Simulation summary

With HISS, we obtain for an O vacancy holding one H in amorphous In-W oxide (In:W = 5:1) (mean over sites) (remark: a learned potential made the glass; not checked against measurements; only 6 of 12 sites gave a value) a reaction energy per H for filling the vacancy from H2 gas (negative = favorable), charge state +2 when empty and +1 when filled, Fermi level at the CBM of -1.02 eV. Calculations on a single H substituting for one O in amorphous In–Sn oxide of composition In:Sn = 5:1 (mean value over the sites) with HISS (remark: a learned potential made the glass; not checked against measurements) yield a reaction energy per H for filling the vacancy from H2 gas (negative = favorable), charge state 0 when empty and +1 when filled, Fermi level at the CBM of -0.85 eV and a reaction energy per H for filling the vacancy from H2 gas (negative = favorable), charge state +2 when empty and +1 when filled, Fermi level at the CBM of -0.06 eV. With HISS, we obtain for a single H substituting for one O in amorphous In–Si oxide of composition In:Si = 14:1 (mean value over the sites) (remark: a learned potential made the glass; not checked against measurements) a reaction energy per H for filling the vacancy from H2 gas (negative = favorable), charge state +2 when empty and +1 when filled, Fermi level at the CBM of -0.34 eV.